Co₃Fe₂, (0001) thin film, ~8 Å thick ({111} of the parent cubic lattice) by r2SCAN meta-GGA -> net spin moment 2.3 μB/atom
Sn₄AuPd₆Cu in P-3m1 by DFT (PBEsol) -> near-Fermi-level density of states (DOS, window half-width ≈ 0.4 eV) 0.356 states/eV per atom
AlAsSiS, In-on-Al substitution (In_Al) in a sheet, 1 out of 12 by DFT-LDA (remark: doubtful) -> valence band maximum below the vacuum level 5.9 eV
ZrNb2CN2 in P-3m1, Hf substituting for Zr, 1 in 4 by PET-OMat-S (machine-learned potential) -> energy of substitution -0.1 eV
Al₅In₃N₆P₂ in P3m1, Mg-on-Al substitution (Mg_Al) (site 2 of 5), 1 out of 15 by HSE06 hybrid DFT -> near-Fermi-level density of states (DOS, window half-width ≈ 0.4 eV) 0.058 states/eV per atom
BaIrGaO6 in P312, neutral H interstitial, 27-atom cell by r2SCAN meta-GGA -> max. displacement of host atoms 0.324 Å
cinnabar-type HgSe, Ni-on-Hg substitution (Ni_Hg), 1 out of 12 by r2SCAN meta-GGA (remark: doubtful: it includes the strain energy of another functional's geometry) -> energy of substitution 1.1 eV
Co2AlSi2 in P-3m1, In substituting for Si, 1 in 18 by HSE06 hybrid DFT -> near-Fermi-level density of states (DOS, window half-width ≈ 0.4 eV) 0.263 states/eV per atom
InPd₂Ce₂ in P4/mbm by DFT (PBEsol) (remark: doubtful) -> spin polarization near the Fermi level 31.03 %
Al₂O₃ in Pm, neutral vacant Al site (Va_Al) (site 5 of 6), 30-atom host supercell by DD-r²SCANH -> theoretical occupied-unoccupied gap 4.104 eV, net magnetic moment of the simulation cell (spin only) 3 μB, maximum site-projected spin moment 0.810 μB
FeN₂ in Pnnm, O-on-N substitution (O_N), 1 out of 16 by r2SCAN meta-GGA -> near-Fermi-level density of states (DOS, window half-width ≈ 0.4 eV) 0.625 states/eV per atom
HfMnF₆ in R-3, Ta-on-Hf substitution (Ta_Hf), 1 out of 4 by r2SCAN meta-GGA (remark: doubtful: the cell may not be fully relaxed) -> lattice parameter along the a axis 5.826 Å, unit-cell parameter c 13.97 Å, volumetric strain based on volume per atom -0.626 %